DFT results

When an O atom (bonded to 2 Ga and 1 Zn; 3.66 Å from the defect) at interstitial H (charge +1; as a hydroxyl; nearest metals Ga at 2.4 Å, Zn at 2.6 Å, Zn at 2.8 Å, Ga at 2.8 Å and In at 3.0 Å) in amorphous In-Ga-Zn oxide (In:Ga:Zn = 1:1:2) is calculated with r2SCAN (remark: not checked against measurements; a learned potential made the glass; without the cell's charged background, about 0.2 eV higher per unit of positive charge; with the core hole its sign may differ), the initial-state O 1s core-level binding energy shift relative to the O average in the defect-free film is -0.22 eV and the ΔE_B(O 1s, initial state) with respect to the same site in the defect-free cell is 0.08 eV.